Simulation summary

[DFT-PBE] TaZrN (tantalum zirconium nitride) [P31m] (remark: doubtful: it includes the strain energy of another functional's geometry): formation energy from the elements = -1.1 eV per atom
[DFT-PBE] SrMg2 Laves phase, (10-10) face, 11.2 Å film: specific surface energy = 0.6 J m⁻²
[PBE+D3(BJ)] Sb2Te3 (antimony telluride) [R-3m], ultrathin sheet, 3 layers: electron affinity = 4.3 eV
[DFT-PBEsol] AuCuSn2 intermetallic [P-3m1], (11-20) face, 8.5 Å film: average nearest-neighbour interatomic distance = 2.652 angstrom, slab thickness between the outermost nuclei = 6.394 angstrom, minimum atomic pair distance r_min = 2.618 angstrom
[PET-OMat-S (machine-learned potential)] Cu3Al intermetallic [P4/mmm], neutral vacancy on the Al sublattice, 32-atom cell, Cu-rich: E_f = 1.0 eV
[DFT-PBEsol] stishovite (silica) [P4_2/mnm], (110) face, 5.9 Å film: electron affinity = 4.0 eV [experiment: SiO2 (amorphous): electron affinity = 0.9 eV (298 K)]
[optB86b-vdW] Sn4TeS3Se4 [P3m1]: calculated band gap = 0.5 eV
[optB86b-vdW] pyrite-type SiP2 [Pa-3], (001) surface, 8.5 Å film (remark: doubtful): electron work function = 5.1 eV
[DFT-PBE] hexagonal Y2O2S [P-3m1], (11-20) surface, 7.6 Å film: electron affinity = 2.0 eV
[DFT-PBE] Y2CaSe4 (yttrium calcium selenide) [I4_1/amd], Sc at the Y position, 1 in 8: cell length a = 8.469 angstrom, lattice parameter c = 11.95 angstrom, mean dopant–neighbour distance over the 6 closest atoms = 2.760 angstrom, volumetric strain based on volume per atom = -1.401 %
[DFT-r2SCAN] NbP (niobium phosphide) [I4_1md], Sn at the P position, 1 in 18 (remark: doubtful: it includes the strain energy of another functional's geometry): energy of substitution = 3.5 eV
[DFT-PBE] SnGeSi [C2/m], (001) face, 10.6 Å film, hydrogen-capped: calculated band gap = 0.9 eV
[DFT-PBE] Ba2AlSb (barium aluminum antimonide) [Amm2], (010) face, 10.5 Å film: average nearest-neighbour interatomic distance = 3.162 angstrom, slab thickness between the outermost nuclei = 8.013 angstrom, minimum atomic pair distance r_min = 2.794 angstrom
[MACE-MPA-0 (machine-learned potential)] Nb3Au intermetallic [Fm-3m]: formation energy from the elements = 0.1 eV per atom
[WC] PtPdSi2 (platinum palladium silicide) [Pmc2_1], (010) face, 12.0 Å film (remark: doubtful: it includes the strain energy of another functional's geometry): specific surface energy = 2.2 J m⁻²
[DFT-PBE] Cu2CdTiS4 [I-42m], (100) surface, 5.4 Å film: electron affinity = 4.6 eV
[MACE-MPA-0+D3(BJ) (machine-learned potential)] Ag4Zn2Si2S7O [P1]: Hill-averaged shear modulus G_H = 14.83 GPa, Hill-averaged Young's modulus = 40.80 GPa, maximum phonon frequency at Γ (simulation cell) = 788.8 1/cm, mixing energy relative to Ag2ZnSiO4 and Ag2ZnSiS4 in the Pc structure = 26.02 meV per atom, Poisson's ratio (Hill) = 0.376, longitudinal wave velocity of the polycrystalline aggregate = 4.031 km s⁻¹
[DFT-r2SCAN] GaSb (gallium antimonide) [I-4m2], (100) face, 13.9 Å film: D(E) averaged from about 0.2 eV below to about 0.2 eV above E_F = 0.413 states/eV per atom
[DFT-PBE] LuScPt2Bi2 intermetallic [R3m], (11-20) face, 9.3 Å film (remark: doubtful: the k-points may have missed a band edge, or a crossing of bands): ionization potential = 3.8 eV
[DFT-r2SCAN] MoSi3C4 [P3m1], Al at the Si position (site 3 of 3), 1 in 12: energy of substitution = 0.8 eV
[DFT-PBE] ordered GaP0.6As0.4 [R3m]: volume = 22 Å3/atom
[DFT-r2SCAN] Al7BN8 [P3m1]: volume = 10 Å3/atom
[DFT-PBEsol] BN (boron nitride), C at the N position in a sheet, 1 in 16: net spin magnetic moment per cell = 1 μ_B, largest local spin magnetic moment μ_spin = 0.209 μ_B
[DFT-r2SCAN] zinc-blende magnesium oxide, (110) face, 11.4 Å film: electron affinity = 2.2 eV [experiment: MgO (Fm-3m): electron affinity = 1 eV]
[PBE+D3(BJ)] HgZnTe2 [R3m], (11-20) surface, 8.9 Å film: electron affinity = 3.9 eV
[revPBE] chalcopyrite BeSnAs2, Al at the Sn position, 1 in 8: energy of substitution = -0.3 eV
[r2SCAN+rVV10] alpha-gallium oxide: calculated widest gap in the density of states around E_F = 3.514 eV, calculated gap between the highest occupied and lowest unoccupied levels = 3.514 eV [experiment: band gap = 5.1 eV (α, corundum)]
[DFT-PBE] CuAu-ordered AlGaN2 [P-4m2]: mixing energy relative to AlN and GaN in the F-43m structure = 3.127 meV per atom
[DFT-PBE] ordered Ga0.8Al0.2P [I-4]: cell length a = 8.704 angstrom, lattice parameter c = 5.505 angstrom, density ρ = 3.669 g/cm3, average nearest-neighbour interatomic distance = 2.382 angstrom, minimum atomic pair distance r_min = 2.379 angstrom
[WC] GaN (gallium nitride), (11-20) face, 11.1 Å film: ionization potential = 5.9 eV [experiment: GaN (P63mc): ionisation energy = 7.5 eV (p-type; sum of electron affinity and band gap)]
[DFT-PBEsol] MnCoAl2 intermetallic [P4/mmm], (110) face, 7.9 Å film: average nearest-neighbour interatomic distance = 2.437 angstrom, slab thickness between the outermost nuclei = 6.165 angstrom, minimum atomic pair distance r_min = 2.387 angstrom
[DFT-r2SCAN] HfTa2Nb4N7 (hafnium tantalum niobium nitride) [C2/m]: D(E) averaged from about 0.4 eV below to about 0.4 eV above E_F = 0.355 states/eV per atom